Calculated properties

DFT-PBEsol gives the band of the rock of PH2 bonded to Si (one mode per cell) at the reacting site after the step PH3(g) → PH2* + H* (at two neighbouring top atoms (bare Si and bare Si)) on otherwise H-saturated Si(111) surface (computational cell 1.2 nm² in area) (remark: not checked against measurements; the product may have lower forms; rough, from few k-points) an in-plane infrared intensity I_x + I_y per cell of 68 km/mol.